RPBE//rev-vdW-DF2 run on step Ru(acac)2(CO)2* → Ru(acac)(CO)2* + acac* on an Ru(10-15) slab carrying 5.9 preadsorbed O per nm², 1.69 nm² cell, acac: acetylacetonate (remark: the layer rearranges into a higher form than its reference, and a lower one may exist; the search may have missed a lower arrangement of the layer; DFT didn't follow the whole path; the reactant is unbound in this method, so this means little) finished: activation barrier relative to the adsorbed reactant = 1.04 eV
rev-vdW-DF2 run on the reaction HCOOH* → HCO* + OH* on Ir(111) precovered with 1.9 (EtCp) per nm², 1.61 nm² cell (remark: this method missed its lab check on clean surfaces' barriers) finished: activation barrier relative to the adsorbed reactant = 0.31 eV, reverse activation energy relative to the separately adsorbed products = 0.26 eV